Simulation summary

B6N20Sr21 (space group P1) / r2SCAN / E_f -1.03 eV per atom
MnO7Te2 (space group P-3) / r2SCAN+U+rVV10 / E_f -1.10 eV per atom
Pt6In (space group P63/m) / r2SCAN / E_f -0.18 eV per atom
Lu8O11 (space group P-1) / r2SCAN / E_f -3.70 eV per atom
HfTi2 (space group P6/mmm) / r2SCAN / E_f -0.02 eV per atom
AlCaNdO4 (space group Cmmm) / r2SCAN / E_f -3.45 eV per atom
AuC2Nb2STa (space group P-6m2) / r2SCAN / E_f -0.70 eV per atom
Ag27Al4Ir (space group Pm-3m) / r2SCAN / E_f 0.03 eV per atom
Ni2Sc3Y3 (space group Pmc2_1) / r2SCAN / E_f -0.20 eV per atom
C4Nb4Sr (space group I4/m) / r2SCAN / E_f -0.43 eV per atom
S21Ti20 (space group Pmm2) / r2SCAN+rVV10 / E_f -1.66 eV per atom
PbBi (space group Cmcm) / r2SCAN+rVV10 / E_f 0.06 eV per atom
α-Li2O5Te2 / r2SCAN / E_f -1.54 eV per atom
Ag15GeN32P15Zn (space group I-4) / r2SCANh / E_f -0.19 eV per atom
Mo2Ru2Ti3 (space group R-3m) / r2SCAN / E_f -0.51 eV per atom
ordered Ge0.25Si0.75H (space group Pm) / r2SCAN / E_f 0.05 eV per atom